Simulation summary

TaNb₄ (#139) by PET-OMAD-S (machine-learned potential) → shear modulus (Hill average) 21.44 GPa, Young's modulus (Hill average) 61.44 GPa, elastic constant C11 194.2 GPa, elastic constant C12 130.9 GPa, elastic constant C13 131.8 GPa, elastic constant C33 195.8 GPa
Pb6SiO8 (F-43m) by LDA → shear modulus (Hill average) 23.09 GPa, Young's modulus (Hill average) 58.98 GPa, elastic constant C11 64.04 GPa, elastic constant C12 34.20 GPa, elastic constant C44 30.94 GPa
CoNiCu₁₀ (#12) by SevenNet-l3i5 (machine-learned potential) → shear modulus (Hill average) 48.68 GPa, Young's modulus (Hill average) 133.5 GPa, highest zone-centre vibration of the computed cell 275.4 cm⁻¹, energy of mixing from NiCu5 and CoCu5 in the C2/m structure -3.344 meV/atom, Poisson's ratio (Hill average) 0.371, longitudinal speed of sound in a polycrystal 5.153 km/s
InSnBi (#216) by PET-OMat-S (machine-learned potential) → shear modulus (Hill average) 9.54 GPa, Young's modulus (Hill average) 26.55 GPa, elastic constant C11 55.28 GPa, elastic constant C12 33.57 GPa, elastic constant C44 8.75 GPa, Poisson's ratio (Hill average) 0.392
TiCu (Pmma) by PET-OMat-S (machine-learned potential) (remark: doubtful: it relaxed to a cell whose proportions differ from the given one's by over 8%) → shear modulus (Hill average) 44.82 GPa, Young's modulus (Hill average) 119.8 GPa, Poisson's ratio (Hill average) 0.336, longitudinal speed of sound in a polycrystal 5.292 km/s, transverse speed of sound in a polycrystal 2.628 km/s, elastic Debye temperature 362.2 K; vs observed: Cu0.5Ti0.5 (alloy, amorphous): Debye temperature = 326 K (calorimetric, melt-spun ribbon, from low-temperature T^3 term, pulse calorimetry); TiCu (amorphous): Young's modulus = 96.7 GPa (293 K), Poisson's ratio = 0.36 (293 K)
Pb₂SeS (#12) by LDA → shear modulus (Hill average) 34.63 GPa, Young's modulus (Hill average) 87.49 GPa, highest zone-centre vibration of the computed cell 207.3 cm⁻¹, Poisson's ratio (Hill average) 0.263, longitudinal speed of sound in a polycrystal 3.567 km/s, transverse speed of sound in a polycrystal 2.022 km/s
BaAs₂P (#12) by PBEsol → shear modulus (Hill average) 23.19 GPa, Young's modulus (Hill average) 58.95 GPa, Poisson's ratio (Hill average) 0.271, longitudinal speed of sound in a polycrystal 3.802 km/s, transverse speed of sound in a polycrystal 2.131 km/s
In₄GaP₃As₂ (#160) by MACE-MPA-0 (machine-learned potential) → shear modulus (Hill average) 25.53 GPa, Young's modulus (Hill average) 67.08 GPa, elastic constant C11 100.8 GPa, elastic constant C12 42.72 GPa, elastic constant C13 35.46 GPa, elastic constant C33 111.0 GPa
Hf₃ZrTi₂N₆ (#187) by MACE-MPA-0 (machine-learned potential) → shear modulus (Hill average) 148.9 GPa, Young's modulus (Hill average) 373.9 GPa, elastic constant C11 477.0 GPa, elastic constant C12 147.2 GPa, elastic constant C13 127.3 GPa, elastic constant C33 535.8 GPa
Mn₂Fe₂Ni (#107) by SevenNet-0 (machine-learned potential) → shear modulus (Hill average) 106.6 GPa, Young's modulus (Hill average) 285.0 GPa, elastic constant C11 532.4 GPa, elastic constant C12 164.0 GPa, elastic constant C13 225.9 GPa, elastic constant C33 351.1 GPa
GaAlBSb₃ (#20) by PET-MAD-S 1.6 (machine-learned potential) → shear modulus (Hill average) 43.04 GPa, Young's modulus (Hill average) 105.5 GPa, Poisson's ratio (Hill average) 0.225, Vickers hardness (empirical estimate) 6.500 GPa, longitudinal speed of sound in a polycrystal 4.808 km/s, transverse speed of sound in a polycrystal 2.863 km/s
Sc₅SbBi₄ (#71) by PET-OMAD-S (machine-learned potential) → shear modulus (Hill average) 35.16 GPa, Young's modulus (Hill average) 88.72 GPa, Poisson's ratio (Hill average) 0.262, longitudinal speed of sound in a polycrystal 3.781 km/s, transverse speed of sound in a polycrystal 2.148 km/s, elastic Debye temperature 240.7 K
Sc2InN3 (P21/m) by r2SCAN → shear modulus (Hill average) 130.3 GPa, Young's modulus (Hill average) 321.9 GPa, Poisson's ratio (Hill average) 0.235, longitudinal speed of sound in a polycrystal 8.091 km/s, transverse speed of sound in a polycrystal 4.760 km/s
LaAg₂Pt₃ (#65) by MACE-MPA-0 (machine-learned potential) → shear modulus (Hill average) 42.09 GPa, Young's modulus (Hill average) 112.8 GPa, Poisson's ratio (Hill average) 0.340, longitudinal speed of sound in a polycrystal 3.642 km/s, transverse speed of sound in a polycrystal 1.792 km/s, elastic Debye temperature 221.3 K
Hf2Zr3In (P4/mmm) by PET-OMat-S (machine-learned potential) → shear modulus (Hill average) 34.21 GPa, Young's modulus (Hill average) 90.39 GPa, elastic constant C11 137.8 GPa, elastic constant C12 44.91 GPa, elastic constant C13 72.72 GPa, elastic constant C33 102.0 GPa
AgLiAl₂Se₄ (#82) by PBE0+SOC → shear modulus (Hill average) 19.81 GPa, Young's modulus (Hill average) 52.16 GPa, elastic constant C11 66.19 GPa, elastic constant C12 35.29 GPa, elastic constant C13 40.47 GPa, elastic constant C33 61.57 GPa
Ni₂GaSi (#123) by PET-OMat-S (machine-learned potential) → shear modulus (Hill average) 44.40 GPa, Young's modulus (Hill average) 121.6 GPa, elastic constant C11 211.7 GPa, elastic constant C12 140.2 GPa, elastic constant C13 129.5 GPa, elastic constant C33 185.6 GPa
In₃Ga₄PAs₆ (#8) by PBEsol → shear modulus (Hill average) 35.24 GPa, Young's modulus (Hill average) 89.24 GPa, Poisson's ratio (Hill average) 0.266, Vickers hardness (empirical estimate) 5.321 GPa, longitudinal speed of sound in a polycrystal 4.551 km/s, transverse speed of sound in a polycrystal 2.569 km/s
AgInS2 (P3m1) by r2SCAN → shear modulus (Hill average) 17.40 GPa, Young's modulus (Hill average) 48.28 GPa, elastic constant C11 100.2 GPa, elastic constant C12 52.84 GPa, elastic constant C13 50.98 GPa
famatinite-type In3GaAs4 (I-42m) by r2SCAN → shear modulus (Hill average) 32.51 GPa, Young's modulus (Hill average) 82.73 GPa, elastic constant C11 89.56 GPa, elastic constant C12 46.03 GPa, elastic constant C13 46.27 GPa
KNaLi₂Be₄Sb₂P₂ (#8) by PBEsol → shear modulus (Hill average) 26.34 GPa, Young's modulus (Hill average) 65.84 GPa, highest zone-centre vibration of the computed cell 613.9 cm⁻¹, Poisson's ratio (Hill average) 0.250, longitudinal speed of sound in a polycrystal 4.991 km/s, transverse speed of sound in a polycrystal 2.882 km/s
SnPbGeCSi8 (P1) by SevenNet-l3i5 (machine-learned potential) → shear modulus (Hill average) 25.68 GPa, Young's modulus (Hill average) 68.53 GPa, highest zone-centre vibration of the computed cell 702.5 cm⁻¹, energy of mixing from SnPbGe2Si8 and SnPbC2Si8 in the P1 structure 46.05 meV/atom, Poisson's ratio (Hill average) 0.334, longitudinal speed of sound in a polycrystal 4.979 km/s
Sn2PbSiO8 (Cmmm) by PBEsol → shear modulus (Hill average) 90.22 GPa, Young's modulus (Hill average) 234.2 GPa, Poisson's ratio (Hill average) 0.298, longitudinal speed of sound in a polycrystal 6.564 km/s, transverse speed of sound in a polycrystal 3.521 km/s
CaZn₃O₄ (#166) by PBEsol → shear modulus (Hill average) 58.13 GPa, Young's modulus (Hill average) 156.1 GPa, elastic constant C11 256.9 GPa, elastic constant C12 134.7 GPa, elastic constant C13 109.4 GPa